First-principles data

At the r2SCAN+rVV10 level, Cr2NiTe2 [Ibam] shows a cell volume per atom of 20.5 Å^3/atom. At the DFT-r2SCAN level, Ba4InReO8 [Cmmm] shows a cell volume per atom of 16.4 Å^3/atom.